Simulation summary

thermally activated (plasma-free) ALD of RuAl on RuAl(100) with Al termination, exposures in the order RuCl4, Al(CH3)2Cl, H2, doses: 10 Pa for 2 s then 100 Pa for 10 s then 100 Pa for 10 s, with 5 s purges by a mean-field microkinetic model on RPBE//rev-vdW-DF2 (worse than guessing on published processes) (remark: this model missed its lab check; growth from the precursor alone may be false; saturation is unsure, as dense layers rebuild the surface; the cycles deposit an excess of the co-reactant's metal, off the film's composition; the amount may depend on the film's assumed reach; the co-reactant alone keeps depositing its own metal) → net Al loading per cycle at T = 400 °C 88 atoms/nm², net Ru loading per cycle at T = 400 °C 7.8 atoms/nm²
adsorbed MoO2Cl2 on an isolated S-deficient MoS2 monolayer, one out of every 16 upper-face S atoms being absent, molecularly adsorbed at 0.72 per nm² by rev-vdW-DF2//r²SCAN+rVV10 (remark: not checked against measurements; at best metastable, as a reacted form is lower in r2SCAN+rVV10) → adsorption energy, defined as E(adsorbate/surface) − E(surface) − E(free adsorbate) -0.43 eV
fluorinated α-Al2O3(0001), with 15.3 F per nm², reaction Al(CF3COO)* + 2 F* → Al vacancy + AlF2(CF3COO)(g) at a top Al atom (originally bonded to 3 O and 3 F), 1.37 nm² cell by RPBE//r²SCAN+rVV10 (remark: not checked against measurements) → desorption energy of the etching product 0.93 eV
a-HfO2 with a surface OH coverage of 6.7 per nm², full inhibitor layer of 3-hexyne (bound by hexyne + H* → C6H11*), 1.19 nm² periodic slab, molecular surface concentration 2.5 nm⁻² by r²SCAN+rVV10 (remark: this method missed its lab check on layers' densities and losses; one patch of a glass that a learned potential made; this layer may not form) → mean ΔE_rxn per molecule -1.81 eV, reaction energy for returning the most weakly bound molecule to the layer -1.71 eV
the reaction Al(CH3)(Cp)* → Al(Cp)* + CH3* on Al-terminated θ-CuAl2(001) by r²SCAN+rVV10//rev-vdW-DF2 (remark: the same calculation in rev-vdW-DF2 missed its lab check; a bond is so stretched that an adsorbate may be little more than its pieces; the barrier may be far too high, as the path may not begin at the reactant's lowest pose; the path may not begin at the reactant's pose) → reaction barrier measured from the adsorbed reactant 0.48 eV
diamond cubic elemental silicon, Te(Si) center, charge +1, spin 1/2, about Td symmetry, nucleus: Si with 4 Si at 2.36 Å, 5.91 Å from the atom with the most spin, mean of 12 alike by HSE06 (remark: probably depends on the cell's size; sensitive to the k-mesh) → site spin magnetisation (Voronoi-cell integration) 0.003 electrons
cubic gold (space group Fm-3m), vacancy-trapped oxygen, equilibrium vacancies, 1 bar H2O + 1 bar H2, compound formation excluded by RPBE on rescaled r²SCAN geometries (remark: not checked against measurements) → log10 of the equilibrium concentration of dissolved O in atoms per host atom at 100 °C -49.3, log10 of the equilibrium concentration of dissolved O in atoms per host atom at 400 °C -27.7, log10 of the equilibrium concentration of dissolved O in atoms per host atom at 800 °C -17.5
In-Zn-O in the amorphous phase (In:Zn at. ratio 1:1), Zn atom (bonded to 4 O at 1.97 to 2.05 Å), pristine, quenched model 1 by LAK on r²SCAN geometries (remark: such values missed their lab check; a learned potential made the glass) → ⁶⁷Zn NMR quadrupolar coupling parameter C_Q 30.2 MHz